Simulation summary

With PBEsol, we obtain for the (100) Ga2InP3 surface (I-4m2) (7.9 Å thick film) a VBM depth below vacuum of 5.2 eV.